Computed values

A Ga atom (bonded to 4 O; 2.49 Å from the defect) at interstitial H (charge -1; as H on metal; nearest metals Zn at 1.6 Å, In at 2.1 Å, Zn at 2.5 Å, Ga at 2.5 Å and Zn at 3.2 Å) in a-In–Ga–Zn–O with cation ratio In:Ga:Zn = 2:1:2 was studied in r²SCAN (remark: such values missed their lab check; a learned potential made the glass; usually not the lowest form at this charge; includes a lasting rearrangement of the glass), where its NQCC C_Q for Ga-71 equals -22.7 MHz and its asymmetry ηQ of the quadrupole coupling tensor equals 0.74. Within HSE06 on r2SCAN geometries, a Ga atom (bonded to 5 O at 1.83 to 2.15 Å) in amorphous InGaZnO4 (cooled at 3 K/ps) (defect-free, quenched sample 1) (remark: such values missed their lab check; a learned potential made the glass) is found to have a NQCC C_Q for Ga-71 of 9.6 MHz. Within HSE06 on r2SCAN geometries, a Ga atom (bonded to 5 O; 2.41 Å from the defect) at interstitial H (charge -1; as a hydroxyl; nearest metals Ga at 2.4 Å, Ga at 2.4 Å, Ga at 2.8 Å, Ga at 3.0 Å and Ga at 3.3 Å) in amorphous Ga2O3 (remark: such values missed their lab check; a learned potential made the glass; metals trap two of the electrons, and in HSE06 such forms are almost never as stable as charge +1; includes a lasting rearrangement of the glass) is found to have a NQCC C_Q for Ga-71 of 20.6 MHz. A Ga atom (bonded to 5 O at 1.87 to 2.07 Å) in Ga-Zn-O in the amorphous phase (Ga:Zn at. ratio 2:1) (quenched, defect-free, sample ID 1) was studied in r2SCAN with semicore states (remark: such values missed their lab check; a learned potential made the glass), where its NQCC C_Q for Ga-71 equals -10.4 MHz. Within HSE06 on r2SCAN geometries, a Ga atom (bonded to 4 O; 2.64 Å from the defect) at interstitial H (charge -1; as H on metal; nearest metals In at 1.8 Å, Ga at 2.0 Å, Ga at 2.6 Å, Zn at 2.8 Å and In at 3.4 Å) in amorphous In-Ga-Zn oxide (In:Ga:Zn = 5:1:3) (remark: such values missed their lab check; a learned potential made the glass; usually not the lowest form at this charge) is found to have a NQCC C_Q for Ga-71 of -11.4 MHz. Within r2SCAN with semicore states, a Ga atom (bonded to 4 O at 1.80 to 1.85 Å) in a-In–Ga–Zn–O with cation ratio In:Ga:Zn = 1:3:2 (quenched, defect-free, sample ID 2) (remark: such values missed their lab check; a learned potential made the glass) is found to have a NQCC C_Q for Ga-71 of -14.0 MHz. A Ga atom (bonded to 5 O; 3.23 Å from the defect) at an O vacancy holding two H (charge +2; as one H on metal and a hydroxyl; the missing O was bonded to 1 In and 3 Ga; nearest metals Ga at 1.9 Å, Ga at 2.2 Å, Ga at 2.3 Å, In at 2.5 Å and Ga at 3.6 Å) in In-Ga-O in the amorphous phase (In:Ga at. ratio 1:5) was studied in HSE06 on r2SCAN geometries (remark: such values missed their lab check; a learned potential made the glass), where its NQCC C_Q for Ga-71 equals -7.9 MHz. A Ga atom (with a share of the trapped electrons; neighbours O at 1.83, 1.86 and 1.89 Å; nearest metal In at 2.70 Å; 4.4 Å from the defect) at interstitial H (charge -1; as a hydroxyl; nearest metals In at 2.6 Å, Ga at 2.6 Å, In at 2.6 Å, Ga at 2.9 Å and Ga at 3.3 Å) in a-In–Ga–Zn–O with cation ratio In:Ga:Zn = 1:2:1 was studied in r²SCAN (remark: such values missed their lab check; a learned potential made the glass; metals trap two of the electrons, and in HSE06 such forms are almost never as stable as charge +1; includes a lasting rearrangement of the glass), where its NQCC C_Q for Ga-71 equals -9.0 MHz and its asymmetry ηQ of the quadrupole coupling tensor equals 0.44. A Ga atom (neighbours O at 1.85, 1.86 and 1.88 Å; H at 1.60 Å; nearest metal In at 2.97 Å; 1.6 Å from the defect) at an O vacancy holding one H (charge -1; as H on metal; the missing O was bonded to 1 In, 1 Ga and 1 Zn; nearest metals Ga at 2.0 Å, In at 2.1 Å, Zn at 2.4 Å, In at 3.2 Å and Zn at 3.5 Å) in a-In–Ga–Zn–O with cation ratio In:Ga:Zn = 1:1:4 was studied in r²SCAN (remark: such values missed their lab check; a learned potential made the glass; it may ionize in a larger cell; metals trap two of the electrons, and in HSE06 such forms are almost never as stable as charge +1), where its NQCC C_Q for Ga-71 equals 12.8 MHz and its asymmetry ηQ of the quadrupole coupling tensor equals 0.40. Within r²SCAN, a Ga atom (bonded to 4 O; 3.16 Å from the defect) at interstitial H (charge +1; as a hydroxyl; nearest metals In at 2.6 Å, Ga at 2.8 Å, In at 2.8 Å, Ga at 3.0 Å and Ga at 3.0 Å) in amorphous In-Ga oxide (In:Ga = 1:1) (remark: such values missed their lab check; a learned potential made the glass) is found to have a NQCC C_Q for Ga-71 of 19.6 MHz and an asymmetry ηQ of the quadrupole coupling tensor of 0.64. A Ga atom (bonded to 4 O at 1.78 to 1.90 Å) in a-In–Ga–Zn–O with cation ratio In:Ga:Zn = 1:1:2 (quenched, defect-free, sample ID 1) was studied in LAK on r2SCAN geometries (remark: such values missed their lab check; a learned potential made the glass), where its NQCC C_Q for Ga-71 equals -22.9 MHz. A Ga atom (bonded to 6 O at 1.92 to 2.17 Å) in a-In–Ga–Zn–O with cation ratio In:Ga:Zn = 3:2:1 (quenched, defect-free, sample ID 2) was studied in HSE06 on r2SCAN geometries (remark: such values missed their lab check; a learned potential made the glass), where its NQCC C_Q for Ga-71 equals -7.0 MHz.